Simulation summary

Hf-Mo-Fe compound HfMoFe₄ [#216], zirconium substituting for hafnium, 1 in 4 | HISS | average DOS within approximately ±0.4 eV of the Fermi level: 0.304 states/eV per atom | spin polarization near the Fermi level: 46.61 % | net μ_spin per cell: 40.41 Bohr magnetons | largest atomic spin magnetic moment: 2.972 Bohr magnetons
Mg2ZnN2 [C2/m] | BEEF-vdW (remark: doubtful) | hole effective mass m_h* harmonically averaged over directions: 0.475 m0
GaAlB₂P₄ [#8], neutral phosphorus-site vacancy (site 3 of 4), 32-atom cell, from the pure elements | HSE06 (remark: doubtful: it includes the strain energy of another functional's geometry) | E_f: 4.56 eV
MgY3Cu8 [Cm], Au substituting for Cu (site 3 of 4), 1 in 24 | HSE06 | substitutional energy: -0.97 eV
RbGdO₂ (rubidium gadolinium oxide) [#166], (112̄0) slab, 3.5 Å film | LDA | net magnetization: 1.75 μB/atom
La₂Zn₄SnGe₃ (lanthanum zinc tin germanide) [#115], neutral tin-on-germanium antisite defect (4-fold site), 30-atom cell | HSE06 | average DOS within approximately ±0.4 eV of the Fermi level: 0.319 states/eV per atom
MgSc₂MnO₆ (magnesium scandium manganese oxide) [#148] | r2SCAN (remark: doubtful) | electron effective mass m*: 2.90 m0
CsInBr₂ (cesium indium bromide) [#15], (001) slab, 10.0 Å film | HSE06 | ionisation energy: 4.75 eV
Y₆RuSb₂ (yttrium ruthenium antimonide) [#189] | MS1 | average DOS within approximately ±0.4 eV of the Fermi level: 0.957 states/eV per atom
AgAuIn₂O₄ (silver gold indium oxide) [#10] | r2SCANh | average volume per atom: 14.6 Å³ per atom
beta-MoGe₂, antimony substituting for germanium, 1 in 18 | HSE06 | average DOS within approximately ±0.4 eV of the Fermi level: 0.156 states/eV per atom
CdGa2GeO6 [C2/c] | PBEsol | θ_D from elastic constants: 371.0 K